Heusler Ru2NbGa (space group Fm-3m), elements: metals | r²SCAN | lowest formation energy of an A$_B$ + B$_A$ antisite defect pair: 1.40 eV
RhNa$_2$N (space group #71), elements: metals | r²SCAN | lowest formation energy of an A$_B$ + B$_A$ antisite defect pair: 2.39 eV
PtCo$_3$N (space group #194) | r²SCAN | lowest formation energy of an A$_B$ + B$_A$ antisite defect pair: 1.45 eV
Ag$_4$NiO (space group #139), elements: metals | r²SCAN | lowest formation energy of an A$_B$ + B$_A$ antisite defect pair: 2.02 eV
Ti$_2$ThCu$_2$O$_7$ (space group #63), elements: metals | HSE06 | lowest formation energy of an A$_B$ + B$_A$ antisite defect pair: 2.98 eV
full-Heusler TiFe$_2$Si, elements: metals | r²SCAN | lowest formation energy of an A$_B$ + B$_A$ antisite defect pair: 2.06 eV
Ir$_2$CdSe$_4$ (space group #227), elements: metals | r²SCAN | lowest formation energy of an A$_B$ + B$_A$ antisite defect pair: 2.62 eV
TaMnLaSrO$_6$ (space group #4), elements: metals | r2SCAN+U | lowest formation energy of an A$_B$ + B$_A$ antisite defect pair: 0.20 eV
AlPt$_7$ (space group #225), elements: metals | r²SCAN | lowest formation energy of an A$_B$ + B$_A$ antisite defect pair: -0.18 eV
Nb5Ge4 (space group Pnma), elements: metals | r²SCAN | lowest formation energy of an A$_B$ + B$_A$ antisite defect pair: 3.04 eV
Pt$_3$Mn$_2$HfSb$_3$ (space group #44), elements: metals | r²SCAN | lowest formation energy of an A$_B$ + B$_A$ antisite defect pair: 0.07 eV
kagome FeSn (space group P6/mmm), elements: metals | r²SCAN | lowest formation energy of an A$_B$ + B$_A$ antisite defect pair: 2.03 eV
HgZnO2 (space group R-3m), elements: metals | r²SCAN | lowest formation energy of an A$_B$ + B$_A$ antisite defect pair: 1.61 eV
MgThSbN (space group #166) | r²SCAN (remark: another defect is cheaper) | lowest formation energy of an A$_B$ + B$_A$ antisite defect pair: 4.89 eV
ScTe$_2$ (space group #71) | r2SCAN+rVV10 | lowest formation energy of an A$_B$ + B$_A$ antisite defect pair: 1.86 eV
BaBe2As2 (space group I4/mmm), elements: metals | r2SCAN+rVV10 (remark: another defect is cheaper) | lowest formation energy of an A$_B$ + B$_A$ antisite defect pair: 5.07 eV